Calculated properties

## LiNO2 (Imm2)
MACE-MPA-0 (machine-learned potential) results
volume: 10.7 Å³ per atom